Calculated properties

r2SCAN gives hexagonal Ag15Pt [P-6m2, no. 187] a lightness (L*) of 91, a CIE a* of 1, a CIELAB b* (+ yellow, − blue) of 6 and a colour coordinate C* (CIELAB) of 6. r2SCAN gives trigonal Ga3Pb3Ge2SbO14 [P321, no. 150] an energy separation between the two highest valence bands of 0.00 eV.